Computed values

Calculations on V4C (I41/amd) with r2SCAN yield a Fermi-level density of states of 0.51 per eV per atom.

With r2SCAN, we obtain for Nb2Ni12P7 (P-6) a Fermi-level density of states of 0.24 per eV per atom.

Calculations on GaCu6Pd (P-6m2, no. 187) with r2SCAN yield a Fermi-level density of states of 0.28 per eV per atom.

With r2SCAN, we obtain for Zn3Zr4Hf (P4/mmm, no. 123) a Fermi-level density of states of 0.67 per eV per atom.

Calculations on PtRhMg2 (Fm-3m, no. 225) with r2SCAN yield a Fermi-level density of states of 0.33 per eV per atom.

Calculations on Sc2FeGa (P4/mmm) with r2SCAN yield a Fermi-level density of states of 0.72 per eV per atom.

Calculations on orthorhombic zirconium ruthenium phosphide with r2SCAN yield a Fermi-level density of states of 0.60 per eV per atom.

With r2SCAN, we obtain for CeEuPt2Ge4 (Amm2) a Fermi-level density of states of 0.59 per eV per atom.

Calculations on RuVNbTa (P4mm, no. 99) with r2SCAN yield a Fermi-level density of states of 0.48 per eV per atom.

With r2SCAN, we obtain for MoSi2-type ZnTi2 a Fermi-level density of states of 0.90 per eV per atom.

Calculations on Ti2ScP (Cmcm, no. 63) with r2SCAN yield a Fermi-level density of states of 0.62 per eV per atom.

Calculations on Mn2YCaO6 (Pmn2_1, no. 31) with r2SCAN+U yield a Fermi-level density of states of 0.15 per eV per atom.

With r2SCAN, we obtain for Nb7S8 (P3m1) a Fermi-level density of states of 0.56 per eV per atom.

With r2SCAN, we obtain for GaZnRh (Pmmm, no. 47) a Fermi-level density of states of 0.27 per eV per atom.

With r2SCAN, we obtain for NaCl-type scandium arsenide a Fermi-level density of states of 0.11 per eV per atom.

Calculations on Ir9LaCa2 (R-3m, no. 166) with r2SCAN yield a Fermi-level density of states of 0.94 per eV per atom.

Calculations on Al6Re (Cmcm, no. 63) with r2SCAN yield a Fermi-level density of states of 0.20 per eV per atom.

Calculations on Rh2WO6 (P42/mnm) with r2SCAN yield a Fermi-level density of states of 0.028 per eV per atom.

Calculations on Y8Sn3Te4Se (R-3m) with r2SCAN+rVV10 yield a Fermi-level density of states of 0.25 per eV per atom.

With r2SCAN, we obtain for NbTi5C6 (C2/m, no. 12) a Fermi-level density of states of 0.19 per eV per atom.

Calculations on Ag5Y6Ge (Cmmm, no. 65) with r2SCAN yield a Fermi-level density of states of 0.60 per eV per atom.

With r2SCAN, we obtain for AlPd12Sb3 (P4/mmm, no. 123) a Fermi-level density of states of 0.47 per eV per atom.

With r2SCAN, we obtain for Al2AuMo (P4/mmm, no. 123) a Fermi-level density of states of 0.26 per eV per atom.

Calculations on Sr4Mg3Pd2 (C2/m) with r2SCAN yield a Fermi-level density of states of 0.65 per eV per atom.